Simulation summary

r2SCAN+rVV10 predicts that an unsupported 5-cation-layer ZrO₂ (1̄11) slab cleaved from the monoclinic P21/c phase (O → 2 F substitution, 4 per 44 Å² on each side) (remark: not checked against measurements) has a tensile (+) or compressive (−) surface stress along the cell's 6.76 Å axis of -0.43 N/m, a τ⊥ (surface stress normal to the 6.76 Å cell edge, tension positive) of -1.30 N/m and an absolute shear surface stress along the 6.76 Å lattice vector of 0.62 N/m.